DFT results

formula & space group & method & enthalpy of formation [eV/atom] \\
\hline
Ti$_{2}$W$_{2}$NiCu$_{3}$ & I4mm & vdW-DF & 0.1 \\